First-principles data

Calculations on the neutral As vacancy in hexagonal BaCuAs [P63/mmc, no. 194] (24-atom cell, chemical potentials of the pure elements) with hybrid DFT (HSE06) (remark: doubtful: it includes the strain energy of another functional's geometry) yield a defect formation enthalpy ΔHf of 3.89 eV.
With DFT (r2SCAN), we obtain for the neutral Ag vacancy (next to 11 Ag and 1 Ir) in tetragonal IrAg8 [I4/mmm, no. 139] (in the iridium-rich limit, using a cell of 27 atoms) a defect formation enthalpy ΔHf of 1.26 eV.
With PET-MAD-S 1.6 (machine-learned potential), we obtain for the neutral Zr vacancy (next to 1 Hf, 12 Zn and 3 Zr) in trigonal ordered Hf0.25Zr0.75Zn2 [P3m1, no. 156] (36-atom cell, chemical potentials of the pure elements) a defect formation enthalpy ΔHf of 1.98 eV.
Calculations on the neutral Al vacancy (next to 6 Ni) in trigonal HfNiAuAl [P-3m1, no. 164] (32-atom cell, chemical potentials of the pure elements) with hybrid DFT (HSE06) (remark: doubtful: it includes the strain energy of another functional's geometry) yield a defect formation enthalpy ΔHf of 3.65 eV.